Compound  Symmetry  Method  Result
LaAcCuS4  P21/m  r2SCAN meta-GGA  calculated VBM–CBM gap 0.0 eV
FeSCl$_{7}$  P2$_{1}$/c, no. 14  r2SCAN+U+rVV10  Bader volume averaged over Fe sites 11.2 Å^3; Bader volume averaged over S sites 13.8 Å^3; Bader volume averaged over Cl sites 31.1 Å^3
Ti2Pd9Sb  P4/mmm  r2SCAN meta-GGA  position of the reflectivity dip 470 nm; R$_{min}$ at the reflectivity dip 60 %
NaInGaI3  P21/m  r2SCAN+rVV10  shortest Ga–Ga bond length 2.79 angstrom; minimum gallium–iodine bond distance d$_{min}$ 2.83 angstrom; minimum sodium–iodine bond distance d$_{min}$ 3.10 angstrom; minimum indium–gallium bond distance d$_{min}$ 3.29 angstrom
CuRhO$_{2}$  P6$_{3}$/mmc, no. 194  r2SCAN meta-GGA  G 48.6 GPa; Young's modulus 134 GPa; Poisson's ratio σ 0.38; density 7.04 g/cm^3; K 173 GPa; universal anisotropy index A^U 1.7
Y$_{4}$GeS$_{3}$  R$\bar{3}$m, no. 166  r2SCAN meta-GGA  Bader volume averaged over Y sites 15.6 Å^3; Bader volume averaged over Ge sites 32.4 Å^3; Bader volume averaged over S sites 28.1 Å^3
MnPt3Al  C2/c  r2SCAN meta-GGA  avg. Bader charge (Mn) 1.03 e; avg. Bader charge (Pt) -1.05 e; avg. Bader charge (Al) 2.13 e
Tl2ThU3O12  R-3m  r2SCAN meta-GGA  Th 5f electron count per atom (filled states) 0.6; barycentre of the filled part of the Th 5f band referenced to the valence band edge E$_{v}$ -1.59 eV; U 6d electron count per atom (filled states) 1.6; barycentre of the filled part of the U 6d band referenced to the valence band edge E$_{v}$ -3.08 eV; U 5f electron count per atom (filled states) 2.4; barycentre of the filled part of the U 5f band referenced to the valence band edge E$_{v}$ -1.75 eV
Sc$_{6}$RhGa$_{5}$  Cmmm, no. 65  r2SCAN meta-GGA  ħω_p 2.50 eV; RMS Fermi velocity 3.31 ×10⁵ m/s; bulk resistivity × electron mean free path 29.5 ×10⁻¹⁶ Ω m²; minimum plasma frequency 2.25 eV; ħω_p (max) 2.67 eV; resistivity × MFP along the best axis 25.8 ×10⁻¹⁶ Ω m²
Tl$_{2}$InP$_{2}$S$_{7}$  C2/m, no. 12  r2SCAN+rVV10  minimum phosphorus–sulfur bond distance d$_{min}$ 2.00 angstrom; minimum indium–sulfur bond distance d$_{min}$ 2.54 angstrom; minimum thallium–sulfur bond distance d$_{min}$ 3.19 angstrom
Na$_{6}$CuF$_{12}$  R$\bar{3}$, no. 148  r2SCAN shifted to the HSE06 gap  ordinary refractive index at 589 nm 1.55; refractive index n$_{c}$ at 589 nm 1.53
YSc$_{2}$HfRh$_{4}$  R$\bar{3}$m, no. 166  r2SCAN meta-GGA  ΔH$_{f}$ -1.0 eV/atom
Sb2S3  P21/c  r2SCAN+rVV10  avg. Bader charge (Sb) 1.22 e; avg. Bader charge (S) -0.81 e
CaYCo4Ge4  P4/mmm  r2SCAN meta-GGA  d ln M/d ln V 7.09; K 96.8 GPa
Y$_{3}$Mg$_{2}$Ru  Cmmm, no. 65  r2SCAN meta-GGA  interband contribution to ε$_{2}$ at 0.5 eV 83; interband contribution to ε$_{2}$ at 0.75 eV 41; interband contribution to ε$_{2}$ at 1 eV 21; interband contribution to ε$_{2}$ at 1.25 eV 18; interband contribution to ε$_{2}$ at 1.5 eV 20; interband contribution to ε$_{2}$ at 2 eV 20
CuPO$_{3}$  Pbcm, no. 57  r2SCAN+rVV10  m$_{e}$*[010] 0.77 m_e; conduction-band effective mass along c 0.77 m_e; electron effective mass along the a axis 0.94 m_e